{"formula": "Si", "sg": "Fd-3m", "case": "ordered alloy with Ge on 1 of 16 Si sites, neutral Si15Ge cell of symmetry F-43m, in shear on (111) along [11-2], other stresses relaxed", "xc": "RPBE", "true shear stress (at 21% shear strain) [GPa]": 7.10, "true shear stress (at 24.5% shear strain) [GPa]": 7.39, "true shear stress (at 28% shear strain) [GPa]": 7.51, "true shear stress (at 31.5% shear strain) [GPa]": 7.62, "true shear stress (at 35% shear strain) [GPa]": 7.46}
{"formula": "AlN", "sg": "No. 186", "case": "ordered alloy with gallium at a site fraction x = 1/2 on the aluminum sublattice, wurtzite phase, neutral P3m1 AlGaN2 cell with complete (0001) layers of Ga, sheared on the (10-10) plane in the [-12-10] direction, remaining stresses relaxed to zero", "xc": "PBEsol", "true shear stress (at 1.4% shear strain) [GPa]": 1.60, "true shear stress (at 3.5% shear strain) [GPa]": 3.97, "true shear stress (at 7% shear strain) [GPa]": 7.74, "true shear stress (at 10.5% shear strain) [GPa]": 11.1, "true shear stress (at 14% shear strain) [GPa]": 14.0, "true shear stress (at 17.5% shear strain) [GPa]": 16.2}